Computed values

With r²SCAN+U+rVV10, we obtain for CrFeO₂F₂ (Pmm2) a hole eff. mass (b direction) of 1.3 mₑ and a m*h,a of 11 mₑ.